- interstitial O in a stack of monoclinic HfO2(010) between Mo(110) electrodes with 5.6 more O per nm², electrode side of interface 1, 3.3 Å from the interface, 9.4×10¹³ /cm²: DFT-PBEsol (remark: one site in one model; not checked against measurements) E_f at the electrode's EF (O2 molecule reference) -0.97 eV
- amorphous In-Ga-Zn oxide (In:Ga:Zn = 3:1:1), O atom (bonded to 2 In and 1 Ga at 1.82 to 2.13 Å), defect-free, quenched sample 4: r2SCAN with semicore states (remark: such values missed their lab check; a learned potential made the glass) ¹⁷O NMR quadrupolar coupling parameter C_Q 5.16 MHz